Relaxed structures from a DFT study of Mn on Zr's site in HfZrO4 (P-1)

They can include metastable forms and reference structures, such as a clean host or a free molecule. Learned potentials proposed many of the starting structures, and made any amorphous part.

A periodic cell (Hf12MnO48Zr11, charge +3), relaxed in r2SCAN with forces of up to 0.21 eV/Å left:
72
Lattice="-6.0065 5.1987 -5.2178 -6.0416 -5.2094 -5.2139 -3.3502 0.0228 10.493" pbc="T T T"
O -8.745 -0.894 -7.054
Mn -10.07 0.141 -6.939
Hf -7.305 -2.481 -6.254
O -9.399 1.43 -6.119
O -10.932 -0.64 -5.691
O -6.264 1.272 -5.112
O -6.294 -3.91 -5.041
O -11.545 1.539 -4.797
O -8.17 -1.657 -4.513
O -8.142 3.418 -4.511
Hf -9.744 -2.878 -4.053
Hf -9.88 2.444 -3.989
Zr -6.927 -0.215 -3.688
Zr -6.878 4.904 -3.685
Zr -12.08 -0.11 -3.635
O -8.649 0.919 -3.428
O -10.491 -1.345 -2.827
O -5.271 3.804 -2.762
O -5.362 -1.407 -2.686
O -5.812 1.32 -2.481
O -5.657 -3.989 -2.351
O -10.925 1.365 -2.36
O -7.668 4.244 -1.866
O -2.538 -0.972 -1.806
O -7.681 -0.941 -1.837
O -12.76 -0.864 -1.749
Zr -9.336 0.217 -1.502
Zr -4.231 0.213 -1.501
Zr -14.47 0.23 -1.423
Hf -6.457 2.818 -1.119
Hf -6.456 -2.398 -1.016
O -8.124 1.736 -0.788
O -3.027 1.753 -0.798
O -8.149 -3.512 -0.719
O -10.036 -1.28 -0.123
O -4.912 -1.199 -0.062
O -10.427 1.292 0.185
O -5.316 1.428 0.151
O -7.3 -1.628 0.802
O -7.101 3.533 0.753
O -12.328 -1.741 0.857
Hf -8.956 -2.81 1.127
Hf -8.858 2.438 1.092
Zr -11.095 -0.21 1.467
Zr -6.053 -0.168 1.561
O -7.786 -4.265 1.912
O -12.944 0.754 1.855
O -7.774 0.933 1.874
O -2.531 0.922 1.866
O -9.698 -1.356 2.574
O -4.47 -1.324 2.56
O -9.517 3.822 2.562
O -10.082 -3.886 2.821
O -10.171 1.312 2.815
O -4.883 1.343 2.78
O -6.788 -0.895 3.456
Zr -8.494 0.228 3.772
Zr -3.333 0.226 3.774
Hf -5.57 2.812 4.141
Hf -5.594 -2.369 4.217
Hf -10.606 2.86 4.168
O -7.28 1.74 4.455
O -7.279 -3.489 4.551
O -9.122 -1.288 5.189
O -3.999 -1.265 5.167
O -9.127 3.931 5.153
O -4.463 1.295 5.394
O -6.311 -1.78 6.127
Hf -8.053 -2.782 6.411
Hf -7.99 2.365 6.354
Zr -5.116 -0.219 6.801
O -6.85 0.857 7.075

A periodic cell (Hf12MnO48Zr11, charge +3, atomic moments summing to 2 μB), relaxed in r2SCAN with forces of up to 0.39 eV/Å left:
72
Lattice="-6.0065 5.1987 -5.2178 -6.0416 -5.2094 -5.2139 -3.3502 0.0228 10.493" pbc="T T T"
O -8.71 -0.956 -7.062
Mn -10.172 0.039 -6.955
Hf -7.34 -2.437 -6.269
O -9.544 1.374 -6.036
O -10.928 -1.007 -5.472
O -6.269 -3.898 -5.051
O -6.267 1.293 -5.112
O -11.527 1.504 -4.859
O -8.129 -1.681 -4.455
O -8.144 3.442 -4.522
Hf -9.789 -2.816 -4.1
Hf -9.856 2.455 -4.004
Zr -12.035 -0.214 -3.667
Zr -6.914 -0.197 -3.702
O -8.63 0.942 -3.414
O -5.364 -1.384 -2.706
O -10.465 -1.348 -2.746
O -5.258 3.872 -2.748
O -5.788 1.365 -2.485
O -5.764 -3.975 -2.361
O -10.934 1.372 -2.402
O -7.674 4.243 -1.863
O -2.553 -0.998 -1.833
O -12.776 -0.905 -1.779
O -7.671 -0.9 -1.813
Zr -9.358 0.236 -1.481
Zr -4.228 0.223 -1.496
Zr -14.459 0.245 -1.446
Hf -6.458 -2.379 -1.08
Hf -6.393 2.866 -1.088
O -8.119 1.729 -0.768
O -2.989 1.685 -0.763
O -8.151 -3.495 -0.739
O -10.026 -1.269 -0.095
O -4.9 -1.226 -0.085
O -5.335 1.38 0.145
O -10.462 1.298 0.178
O -12.35 -1.719 0.829
O -7.258 -1.663 0.799
O -7.175 3.514 0.787
Hf -8.948 -2.8 1.129
Hf -8.896 2.42 1.098
Zr -11.132 -0.201 1.524
Zr -6.03 -0.164 1.541
Zr -0.885 -0.225 1.53
O -7.726 -4.253 1.881
O -12.906 0.836 1.919
O -7.763 0.922 1.855
O -2.565 0.945 1.856
O -4.455 -1.315 2.543
O -9.664 -1.343 2.564
O -9.523 3.845 2.558
O -10.054 -3.866 2.809
O -10.132 1.339 2.812
O -4.906 1.351 2.769
O -6.789 -0.906 3.431
Zr -8.495 0.219 3.765
Zr -3.342 0.24 3.754
Hf -5.586 -2.367 4.205
Hf -5.549 2.817 4.16
Hf -10.588 2.876 4.155
O -7.254 -3.503 4.549
O -7.27 1.725 4.464
O -9.127 -1.268 5.173
O -4.004 -1.261 5.155
O -9.126 3.95 5.152
O -4.451 1.302 5.389
O -6.336 -1.722 6.083
Hf -8.045 -2.795 6.417
Hf -7.994 2.389 6.353
Zr -5.114 -0.209 6.789
O -6.826 0.901 7.086

A periodic cell (Hf12MnO48Zr11, charge +1, atomic moments summing to 2.1 μB), relaxed in r2SCAN with forces of up to 0.24 eV/Å left:
72
Lattice="-6.0065 5.1987 -5.2178 -6.0416 -5.2094 -5.2139 -3.3502 0.0228 10.493" pbc="T T T"
O -8.618 -0.925 -7.066
Mn -10.182 0.066 -7.017
Hf -7.366 -2.411 -6.3
Hf -7.337 2.805 -6.339
O -9.306 1.445 -6.04
O -10.914 -1.088 -5.421
O -6.279 -3.913 -5.062
O -6.268 1.274 -5.108
O -11.492 1.484 -4.905
O -8.122 -1.712 -4.451
O -8.143 3.431 -4.504
Hf -9.814 -2.798 -4.125
Hf -9.841 2.387 -4.045
Zr -12.023 -0.203 -3.697
Zr -6.927 -0.222 -3.701
O -8.63 0.908 -3.386
O -10.469 -1.357 -2.736
O -5.356 -1.379 -2.724
O -5.227 3.889 -2.745
O -5.798 1.387 -2.491
O -5.741 -3.947 -2.386
O -10.933 1.348 -2.406
O -7.653 4.264 -1.873
O -2.561 -0.966 -1.834
O -12.791 -0.917 -1.806
O -7.651 -0.907 -1.811
Zr -14.475 0.223 -1.462
Zr -9.328 0.233 -1.47
Zr -4.241 0.233 -1.509
Hf -6.444 -2.398 -1.069
Hf -6.405 2.878 -1.076
O -8.155 -3.505 -0.757
O -8.125 1.736 -0.762
O -3.018 1.708 -0.792
O -10.029 -1.282 -0.099
O -4.901 -1.229 -0.104
O -5.351 1.356 0.139
O -10.461 1.289 0.182
O -12.364 -1.707 0.806
O -7.264 -1.669 0.794
O -7.195 3.529 0.779
Hf -8.931 -2.823 1.112
Hf -8.891 2.407 1.097
Zr -11.119 -0.232 1.534
Zr -6.034 -0.196 1.537
Zr -0.906 -0.237 1.506
O -2.594 0.922 1.818
O -7.746 -4.277 1.874
O -12.898 0.837 1.904
O -7.753 0.922 1.861
O -9.619 -1.364 2.538
O -4.456 -1.348 2.515
O -9.565 3.826 2.545
O -10.075 -3.874 2.802
O -10.114 1.323 2.807
O -4.916 1.346 2.761
O -6.777 -0.914 3.435
Zr -3.34 0.235 3.73
Zr -8.482 0.226 3.76
Hf -5.561 2.825 4.148
Hf -5.59 -2.382 4.192
O -7.264 -3.521 4.538
O -7.271 1.719 4.469
O -4.013 -1.268 5.134
O -9.16 3.923 5.136
O -9.131 -1.279 5.157
O -4.457 1.291 5.379
O -6.339 -1.742 6.074
Hf -8.005 2.39 6.338
Hf -8.06 -2.804 6.394
Zr -5.13 -0.22 6.777
O -6.845 0.895 7.069

A periodic cell (Hf12MnO48Zr11, charge +1, atomic moments summing to 3.8 μB), relaxed in r2SCAN with forces of up to 0.26 eV/Å left:
72
Lattice="-6.0065 5.1987 -5.2178 -6.0416 -5.2094 -5.2139 -3.3502 0.0228 10.493" pbc="T T T"
O -8.604 -0.876 -7.017
Mn -10.148 0.122 -6.988
Hf -7.365 -2.404 -6.287
Hf -7.396 2.757 -6.318
O -9.19 1.554 -6.068
O -10.896 -1.139 -5.37
O -6.287 -3.914 -5.069
O -6.26 1.268 -5.109
O -11.54 1.443 -4.899
O -8.143 3.432 -4.463
O -8.114 -1.719 -4.419
Hf -9.839 -2.773 -4.118
Hf -9.873 2.356 -4.106
Zr -12.028 -0.169 -3.683
Zr -6.916 -0.216 -3.686
O -8.633 0.898 -3.395
O -5.347 -1.365 -2.71
O -10.468 -1.346 -2.703
O -5.207 3.918 -2.712
O -5.809 1.413 -2.495
O -5.728 -3.93 -2.402
O -10.926 1.346 -2.403
O -12.794 -0.894 -1.762
O -7.635 -0.894 -1.78
O -2.554 -0.926 -1.798
O -7.643 4.289 -1.837
Zr -14.51 0.214 -1.452
Zr -9.327 0.235 -1.466
Zr -4.255 0.236 -1.507
Hf -6.392 2.889 -1.06
Hf -6.434 -2.428 -1.042
O -8.184 -3.485 -0.765
O -8.127 1.749 -0.756
O -3.039 1.743 -0.799
O -10.029 -1.272 -0.081
O -4.908 -1.239 -0.097
O -5.358 1.336 0.136
O -10.468 1.292 0.181
O -12.352 -1.706 0.841
O -7.279 -1.67 0.815
O -7.193 3.522 0.809
Hf -8.946 -2.818 1.125
Hf -8.899 2.417 1.123
Zr -11.107 -0.216 1.546
Zr -6.024 -0.204 1.541
Zr -0.902 -0.23 1.52
O -2.602 0.918 1.802
O -7.789 -4.297 1.874
O -12.879 0.862 1.902
O -7.74 0.92 1.861
O -4.461 -1.356 2.515
O -9.619 -1.355 2.56
O -9.579 3.839 2.555
O -10.098 -3.851 2.803
O -10.073 1.34 2.78
O -4.92 1.364 2.751
O -6.77 -0.901 3.459
Zr -3.355 0.232 3.718
Zr -8.476 0.235 3.767
Hf -5.578 -2.387 4.187
Hf -5.553 2.836 4.155
O -7.276 -3.506 4.534
O -7.265 1.737 4.478
O -4.012 -1.265 5.139
O -9.128 -1.278 5.171
O -9.165 3.919 5.165
O -4.472 1.293 5.374
O -6.334 -1.74 6.091
Hf -8.067 -2.791 6.396
Hf -8.02 2.416 6.35
Zr -5.131 -0.208 6.787
O -6.859 0.898 7.069

A periodic cell (Hf12MnO48Zr11, charge -1, atomic moments summing to 3.9 μB), relaxed in r2SCAN with forces of up to 0.23 eV/Å left:
72
Lattice="-6.0065 5.1987 -5.2178 -6.0416 -5.2094 -5.2139 -3.3502 0.0228 10.493" pbc="T T T"
O -8.567 -0.856 -7.012
Mn -10.148 0.15 -6.956
Hf -7.379 -2.382 -6.29
Hf -7.413 2.779 -6.29
O -9.111 1.743 -6.005
O -10.924 -1.226 -5.331
O -6.281 -3.916 -5.074
O -6.257 1.268 -5.093
O -11.503 1.402 -4.926
O -8.114 -1.737 -4.409
O -8.106 3.474 -4.407
Hf -9.852 -2.779 -4.121
Hf -9.821 2.35 -4.134
Zr -12.026 -0.187 -3.694
Zr -6.915 -0.237 -3.673
O -8.628 0.876 -3.383
O -5.351 3.791 -2.752
O -5.331 -1.393 -2.709
O -10.463 -1.348 -2.692
O -5.819 1.333 -2.47
O -5.735 -3.932 -2.416
O -10.924 1.343 -2.41
O -12.783 -0.874 -1.757
O -7.627 -0.908 -1.77
O -2.514 -0.867 -1.797
O -7.649 4.319 -1.787
Zr -14.512 0.222 -1.463
Zr -9.328 0.23 -1.467
Zr -4.243 0.229 -1.502
Hf -6.417 2.866 -1.069
Hf -6.421 -2.443 -1.039
O -8.187 -3.471 -0.764
O -8.146 1.745 -0.756
O -3.05 1.753 -0.803
O -10.035 -1.271 -0.075
O -4.907 -1.245 -0.097
O -5.364 1.304 0.142
O -10.477 1.293 0.175
O -7.262 -1.691 0.828
O -7.207 3.506 0.82
O -12.355 -1.731 0.853
Hf -8.94 -2.813 1.126
Hf -8.908 2.412 1.127
Zr -6.03 -0.217 1.541
Zr -0.885 -0.233 1.537
Zr -11.14 -0.212 1.557
O -7.792 -4.312 1.849
O -12.86 0.878 1.826
O -7.751 0.905 1.848
O -2.615 0.914 1.814
O -4.461 -1.353 2.512
O -9.567 3.862 2.527
O -9.596 -1.348 2.555
O -10.097 -3.831 2.793
O -10.062 1.362 2.785
O -4.938 1.375 2.753
O -6.762 -0.879 3.464
Zr -3.351 0.241 3.715
Zr -8.48 0.244 3.76
Hf -5.577 -2.382 4.171
Hf -5.567 2.843 4.163
O -7.298 -3.465 4.479
O -7.279 1.751 4.457
O -4.015 -1.264 5.129
O -9.134 3.94 5.147
O -9.137 -1.266 5.168
O -4.474 1.296 5.372
O -6.329 -1.733 6.077
Hf -8.047 -2.814 6.385
Hf -8.046 2.402 6.356
Zr -5.137 -0.207 6.781
O -6.871 0.889 7.059

A periodic cell (Hf12MnO48Zr11, charge -3, atomic moments summing to 2.1 μB), relaxed in r2SCAN with forces of up to 0.19 eV/Å left:
72
Lattice="-6.0065 5.1987 -5.2178 -6.0416 -5.2094 -5.2139 -3.3502 0.0228 10.493" pbc="T T T"
O -8.473 -0.849 -6.975
Mn -10.123 0.205 -7
Hf -7.356 -2.377 -6.3
Hf -7.392 2.8 -6.286
O -9.109 1.788 -6.034
O -10.947 -1.295 -5.244
O -6.292 -3.932 -5.099
O -6.275 1.268 -5.085
O -11.499 1.385 -4.942
O -8.094 -1.771 -4.371
O -8.085 3.452 -4.382
Hf -9.857 -2.774 -4.122
Hf -9.813 2.343 -4.149
Zr -12.026 -0.198 -3.689
Zr -6.908 -0.24 -3.665
O -8.642 0.853 -3.395
O -5.312 -1.377 -2.685
O -10.446 -1.346 -2.667
O -5.338 3.786 -2.733
O -5.82 -3.883 -2.467
O -5.827 1.337 -2.458
O -10.933 1.335 -2.418
O -2.488 -0.829 -1.769
O -7.632 4.338 -1.765
O -7.616 -0.887 -1.748
O -12.758 -0.834 -1.727
Zr -14.513 0.233 -1.464
Zr -4.242 0.227 -1.496
Zr -9.349 0.226 -1.445
Hf -6.423 -2.449 -1.045
Hf -6.411 2.872 -1.048
O -8.205 -3.449 -0.787
O -8.146 1.754 -0.77
O -3.069 1.784 -0.824
O -10.036 -1.271 -0.061
O -4.898 -1.256 -0.091
O -10.485 1.309 0.148
O -5.368 1.273 0.141
O -7.249 -1.713 0.848
O -7.228 3.492 0.844
O -12.34 -1.797 0.882
Hf -8.955 -2.805 1.134
Hf -8.932 2.397 1.124
Zr -11.166 -0.221 1.616
Zr -6.034 -0.225 1.557
Zr -0.858 -0.22 1.552
O -12.916 0.832 1.615
O -7.816 -4.351 1.814
O -7.775 0.879 1.825
O -2.64 0.867 1.792
O -4.443 -1.375 2.509
O -9.564 3.863 2.532
O -9.483 -1.378 2.587
O -4.943 1.388 2.744
O -10.103 -3.833 2.779
O -10.086 1.396 2.781
O -6.701 -0.811 3.498
Zr -8.504 0.234 3.747
Zr -3.358 0.242 3.712
Hf -5.58 -2.381 4.171
Hf -5.575 2.839 4.185
O -7.354 -3.372 4.383
O -7.302 1.782 4.439
O -4.005 -1.255 5.131
O -9.132 -1.26 5.2
O -9.123 3.944 5.162
O -4.487 1.293 5.361
O -6.31 -1.755 6.097
Hf -8.059 -2.815 6.376
Hf -8.041 2.395 6.356
Zr -5.131 -0.205 6.777
O -6.9 0.848 7.044

A periodic cell (Hf12MnO48Zr11, charge -3, atomic moments summing to 4 μB), relaxed in r2SCAN with forces of up to 0.16 eV/Å left:
72
Lattice="-6.0065 5.1987 -5.2178 -6.0416 -5.2094 -5.2139 -3.3502 0.0228 10.493" pbc="T T T"
O -8.444 -0.893 -7.014
Mn -10.193 0.181 -6.738
Hf -7.352 -2.38 -6.306
Hf -7.385 2.801 -6.277
O -9.078 1.792 -5.997
O -10.95 -1.307 -5.263
O -6.265 -3.949 -5.116
O -6.262 1.266 -5.085
O -11.469 1.348 -4.995
O -8.102 -1.764 -4.382
O -8.088 3.467 -4.374
Hf -9.857 -2.796 -4.12
Hf -9.812 2.358 -4.137
Zr -12.033 -0.205 -3.686
Zr -6.908 -0.243 -3.673
O -8.638 0.858 -3.396
O -10.449 -1.352 -2.68
O -5.298 -1.358 -2.707
O -5.37 3.78 -2.738
O -5.923 -3.813 -2.537
O -5.826 1.332 -2.466
O -10.939 1.346 -2.436
O -7.615 -0.88 -1.752
O -2.489 -0.844 -1.784
O -12.755 -0.839 -1.732
O -7.631 4.352 -1.742
Zr -14.514 0.226 -1.476
Zr -9.358 0.224 -1.461
Zr -4.239 0.225 -1.503
Hf -6.437 -2.441 -1.065
Hf -6.434 2.856 -1.058
O -8.212 -3.436 -0.788
O -8.169 1.761 -0.775
O -3.049 1.755 -0.805
O -10.032 -1.273 -0.067
O -4.892 -1.262 -0.101
O -5.371 1.275 0.125
O -10.492 1.299 0.158
O -7.228 -1.734 0.846
O -12.35 -1.759 0.86
O -7.215 3.469 0.853
Hf -8.942 -2.804 1.12
Hf -8.931 2.399 1.131
Zr -6.023 -0.224 1.546
Zr -11.178 -0.212 1.598
Zr -0.859 -0.202 1.561
O -7.804 -4.347 1.811
O -12.884 0.879 1.762
O -7.775 0.868 1.813
O -2.66 0.861 1.793
O -9.502 -1.357 2.548
O -4.44 -1.37 2.518
O -9.548 3.865 2.538
O -4.969 1.389 2.732
O -10.095 -3.819 2.769
O -10.064 1.392 2.785
O -6.719 -0.827 3.49
Zr -8.489 0.233 3.742
Zr -3.373 0.24 3.713
Hf -5.576 -2.378 4.171
Hf -5.565 2.84 4.168
O -7.324 -3.41 4.42
O -7.298 1.776 4.437
O -4 -1.267 5.139
O -9.138 -1.258 5.177
O -9.117 3.94 5.161
O -4.492 1.298 5.359
O -6.321 -1.734 6.078
Hf -8.045 -2.835 6.379
Hf -8.044 2.408 6.359
Zr -5.123 -0.205 6.774
O -6.877 0.885 7.054

A periodic cell (Hf12MnO48Zr11, charge -2, atomic moments summing to 4.8 μB), relaxed in r2SCAN with forces of up to 0.17 eV/Å left:
72
Lattice="-6.0065 5.1987 -5.2178 -6.0416 -5.2094 -5.2139 -3.3502 0.0228 10.493" pbc="T T T"
O -8.45 -0.902 -7.019
Mn -10.204 0.18 -6.73
Hf -7.358 -2.383 -6.306
Hf -7.392 2.795 -6.282
O -9.079 1.783 -5.993
O -10.948 -1.307 -5.259
O -6.26 -3.95 -5.12
O -6.258 1.266 -5.088
O -11.468 1.347 -4.991
O -8.103 -1.761 -4.387
O -8.088 3.471 -4.383
Hf -9.849 -2.795 -4.117
Hf -9.806 2.36 -4.139
Zr -12.03 -0.206 -3.687
Zr -6.91 -0.244 -3.675
O -8.633 0.865 -3.388
O -10.452 -1.35 -2.673
O -5.299 -1.357 -2.707
O -5.372 3.787 -2.737
O -5.92 -3.815 -2.538
O -5.823 1.331 -2.464
O -10.936 1.343 -2.43
O -7.623 -0.893 -1.761
O -2.496 -0.852 -1.79
O -7.64 4.338 -1.756
O -12.775 -0.866 -1.75
Zr -14.513 0.228 -1.474
Zr -9.347 0.225 -1.465
Zr -4.24 0.226 -1.498
Hf -6.425 -2.441 -1.074
Hf -6.427 2.856 -1.062
O -8.205 -3.448 -0.781
O -8.155 1.745 -0.765
O -3.047 1.749 -0.796
O -10.046 -1.267 -0.066
O -4.894 -1.263 -0.098
O -5.369 1.276 0.138
O -10.482 1.3 0.163
O -7.234 -1.717 0.833
O -7.227 3.496 0.834
O -12.366 -1.744 0.851
Hf -8.94 -2.8 1.122
Hf -8.923 2.402 1.127
Zr -6.027 -0.226 1.538
Zr -0.86 -0.204 1.549
Zr -11.198 -0.209 1.602
O -7.788 -4.32 1.825
O -12.875 0.898 1.775
O -7.749 0.897 1.834
O -2.65 0.866 1.799
O -4.456 -1.358 2.516
O -9.508 -1.347 2.537
O -9.563 3.869 2.524
O -10.093 -3.826 2.765
O -10.051 1.378 2.784
O -4.947 1.378 2.752
O -6.74 -0.853 3.473
Zr -3.349 0.241 3.715
Zr -8.488 0.232 3.751
Hf -5.578 -2.38 4.172
Hf -5.569 2.837 4.173
O -7.312 -3.431 4.432
O -7.289 1.754 4.451
O -4.01 -1.259 5.13
O -9.117 3.937 5.15
O -9.138 -1.26 5.171
O -4.481 1.296 5.366
O -6.328 -1.722 6.069
Hf -8.054 -2.832 6.382
Hf -8.054 2.408 6.365
Zr -5.141 -0.205 6.776
O -6.869 0.898 7.063

A periodic cell (Hf12MnO48Zr11, atomic moments summing to 2.9 μB), relaxed in r2SCAN with forces of up to 0.13 eV/Å left:
72
Lattice="-6.0065 5.1987 -5.2178 -6.0416 -5.2094 -5.2139 -3.3502 0.0228 10.493" pbc="T T T"
O -8.581 -0.874 -7.032
Mn -10.137 0.132 -6.985
Hf -7.373 -2.403 -6.299
Hf -7.416 2.749 -6.328
O -9.196 1.579 -6.08
O -10.895 -1.136 -5.389
O -6.287 -3.925 -5.074
O -6.257 1.26 -5.114
O -11.543 1.434 -4.903
O -8.138 3.42 -4.468
O -8.11 -1.737 -4.427
Hf -9.833 -2.789 -4.127
Hf -9.865 2.336 -4.124
Zr -12.029 -0.176 -3.693
Zr -6.925 -0.228 -3.693
O -8.638 0.878 -3.4
O -10.469 -1.358 -2.718
O -5.345 -1.375 -2.722
O -5.214 3.904 -2.726
O -5.808 1.402 -2.5
O -5.727 -3.931 -2.412
O -10.923 1.336 -2.407
O -12.792 -0.897 -1.772
O -7.628 -0.9 -1.789
O -2.542 -0.913 -1.809
O -7.639 4.29 -1.843
Zr -14.508 0.206 -1.46
Zr -9.316 0.233 -1.474
Zr -4.247 0.232 -1.518
Hf -6.395 2.886 -1.07
Hf -6.432 -2.434 -1.047
O -8.185 -3.49 -0.774
O -8.129 1.749 -0.763
O -3.044 1.741 -0.81
O -10.029 -1.279 -0.095
O -4.909 -1.243 -0.109
O -5.358 1.328 0.13
O -10.466 1.284 0.178
O -12.348 -1.722 0.83
O -7.279 -1.678 0.807
O -7.185 3.511 0.799
Hf -8.939 -2.826 1.113
Hf -8.892 2.404 1.115
Zr -11.111 -0.23 1.539
Zr -6.03 -0.221 1.531
Zr -0.906 -0.248 1.507
O -2.608 0.902 1.793
O -7.793 -4.31 1.864
O -12.879 0.85 1.887
O -7.74 0.91 1.855
O -9.612 -1.363 2.545
O -4.461 -1.368 2.503
O -9.578 3.831 2.539
O -4.921 1.356 2.746
O -10.097 -3.855 2.793
O -10.07 1.335 2.775
O -6.765 -0.903 3.454
Zr -3.35 0.226 3.709
Zr -8.473 0.232 3.757
Hf -5.558 2.834 4.145
Hf -5.58 -2.394 4.177
O -7.28 -3.51 4.521
O -7.269 1.735 4.465
O -4.012 -1.272 5.126
O -9.164 3.911 5.149
O -9.129 -1.285 5.159
O -4.47 1.283 5.367
O -6.33 -1.754 6.082
Hf -8.019 2.406 6.339
Hf -8.064 -2.804 6.387
Zr -5.136 -0.219 6.778
O -6.864 0.887 7.053

A periodic cell (Hf12MnO48Zr11, charge +2, atomic moments summing to 1.2 μB), relaxed in r2SCAN with forces of up to 0.15 eV/Å left:
72
Lattice="-6.0065 5.1987 -5.2178 -6.0416 -5.2094 -5.2139 -3.3502 0.0228 10.493" pbc="T T T"
O -8.648 -0.922 -7.046
Mn -10.221 0.023 -6.995
Hf -7.355 -2.405 -6.287
O -9.531 1.412 -5.984
O -10.928 -1.082 -5.43
O -6.272 -3.9 -5.067
O -6.269 1.292 -5.109
O -11.506 1.493 -4.884
O -8.133 3.43 -4.51
O -8.129 -1.689 -4.441
Hf -9.814 -2.792 -4.115
Hf -9.836 2.396 -4.035
Zr -12.022 -0.195 -3.681
Zr -6.915 -0.205 -3.686
O -8.609 0.928 -3.366
O -5.353 -1.386 -2.709
O -10.465 -1.349 -2.728
O -5.23 3.878 -2.738
O -5.794 1.379 -2.486
O -5.782 -3.975 -2.397
O -10.921 1.353 -2.396
O -7.659 4.262 -1.858
O -2.549 -0.97 -1.824
O -12.786 -0.903 -1.785
O -7.651 -0.91 -1.792
Zr -9.336 0.234 -1.462
Zr -4.234 0.227 -1.496
Zr -14.47 0.254 -1.459
Hf -6.431 -2.405 -1.066
Hf -6.41 2.863 -1.071
O -8.162 -3.494 -0.753
O -3.011 1.712 -0.781
O -8.126 1.734 -0.743
O -10.031 -1.274 -0.086
O -4.905 -1.215 -0.086
O -5.347 1.363 0.142
O -10.468 1.298 0.19
O -12.365 -1.699 0.82
O -7.264 -1.667 0.799
O -7.187 3.522 0.803
Hf -8.947 -2.803 1.121
Hf -8.898 2.411 1.12
Zr -11.133 -0.206 1.542
Zr -6.018 -0.185 1.541
Zr -0.897 -0.213 1.523
O -2.589 0.931 1.82
O -7.733 -4.254 1.874
O -12.902 0.85 1.92
O -7.754 0.912 1.857
O -4.455 -1.334 2.534
O -9.637 -1.339 2.556
O -9.538 3.859 2.559
O -10.063 -3.848 2.796
O -10.104 1.36 2.806
O -4.914 1.355 2.76
O -6.783 -0.913 3.438
Zr -3.343 0.235 3.736
Zr -8.486 0.223 3.763
Hf -5.573 -2.374 4.195
Hf -5.549 2.826 4.154
Hf -10.61 2.878 4.166
O -7.252 -3.505 4.545
O -7.263 1.72 4.474
O -9.134 -1.264 5.169
O -4.004 -1.262 5.151
O -9.132 3.949 5.15
O -4.464 1.299 5.379
O -6.34 -1.718 6.078
Hf -8.003 2.386 6.349
Hf -8.051 -2.802 6.408
Zr -5.122 -0.209 6.785
O -6.834 0.907 7.081

A periodic cell (Hf12MnO48Zr11, charge +3, atomic moments summing to 1.9 μB), relaxed in r2SCAN with forces of up to 0.70 eV/Å left:
72
Lattice="-6.0065 5.1987 -5.2178 -6.0416 -5.2094 -5.2139 -3.3502 0.0228 10.493" pbc="T T T"
Mn -10.301 0.812 -6.772
O -9.836 -0.773 -6.269
Hf -7.246 -2.589 -6.197
O -9.137 1.866 -6.122
O -10.837 -1.345 -5.412
O -11.295 1.247 -5.165
O -6.26 1.258 -5.159
O -6.221 -3.951 -5.069
O -8.105 -1.716 -4.507
O -8.103 3.445 -4.5
Hf -9.77 -2.885 -4.086
Hf -9.821 2.428 -4.084
Zr -12.048 -0.201 -3.686
Zr -6.895 -0.227 -3.729
Zr -6.892 4.863 -3.711
O -8.629 0.896 -3.475
O -10.45 -1.371 -2.767
O -5.47 3.675 -2.825
O -5.322 -1.394 -2.709
O -5.8 1.232 -2.5
O -10.95 1.369 -2.509
O -5.748 -3.839 -2.432
O -7.679 -0.917 -1.856
O -12.721 -0.895 -1.799
O -2.455 -0.889 -1.822
O -7.655 4.277 -1.819
Zr -9.368 0.21 -1.564
Zr -14.414 0.192 -1.47
Zr -4.208 0.187 -1.523
Hf -6.47 2.743 -1.192
Hf -6.534 -2.319 -1.027
O -8.16 1.708 -0.828
O -3 1.744 -0.834
O -8.163 -3.494 -0.716
O -10.013 -1.27 -0.099
O -4.926 -1.28 -0.084
O -10.457 1.285 0.094
O -5.306 1.295 0.122
O -7.079 3.452 0.749
O -7.275 -1.683 0.823
O -12.363 -1.676 0.872
Hf -8.958 -2.818 1.127
Hf -8.857 2.41 1.062
Zr -11.123 -0.142 1.419
Zr -6.02 -0.191 1.54
O -7.704 -4.276 1.846
O -7.771 0.878 1.823
O -2.534 0.909 1.843
O -12.862 0.85 2.076
O -4.438 -1.336 2.514
O -9.476 3.841 2.503
O -9.924 -1.322 2.648
O -10.1 1.357 2.723
O -9.989 -3.887 2.787
O -4.9 1.339 2.756
O -6.799 -0.928 3.428
Zr -8.474 0.238 3.732
Zr -3.316 0.219 3.739
Hf -5.556 -2.366 4.15
Hf -10.576 2.869 4.106
Hf -5.54 2.796 4.154
O -7.264 1.737 4.43
O -7.206 -3.544 4.55
O -3.984 -1.273 5.122
O -9.09 3.926 5.097
O -9.063 -1.308 5.167
O -4.457 1.307 5.383
O -6.274 -1.756 6.074
Hf -7.989 -2.745 6.339
Hf -8.001 2.367 6.336
Zr -5.098 -0.206 6.765
O -6.827 0.874 7.056
